r²SCAN predicts that neutral H<sub>i</sub> in TaWN<sub>2</sub> in No. 25 (relative to the pure elements, supercell of 32 atoms) has a formation energy of 1.84 eV.
GGA-PBEsol predicts that a CsCl-type ScAg(110) slab (7.2 Å thick) has a work function of 3.61 eV.
optB88-vdW predicts that P substituting for Te (site 2 of 4) in a sheet of WMoTe4 (6.25% P) (remark: doubtful) has a work function of 4.61 eV.
r2SCAN+rVV10 predicts that rocksalt YSb in No. 225 has a density of states within about 0.4 eV of the Fermi level of 0.125 states/eV per atom.
PET-OMat-S (machine-learned potential) gives Ni3Ag3Al2 in Pmm2 a bulk modulus of 131 GPa.
optB88-vdW predicts that a neutral S vacancy (site 2 of 4) in W3MoS8 in P-6m2 (48-atom cell, from the pure elements) (remark: doubtful: it includes the strain energy of another functional's geometry) has a formation energy of 3.30 eV.
GGA-PBE predicts that a B2 RuAl(110) slab (10.6 Å thick) has a mean distance to the nearest neighbour of 2.588 Å, a distance between the film's outermost nuclei of 8.460 Å and a shortest distance between two atoms of 2.581 Å.
r²SCAN predicts that an ilmenite-type LiNbO<sub>3</sub>(0001) slab in No. 148 (4.7 Å thick) has an ionization potential of 6.92 eV.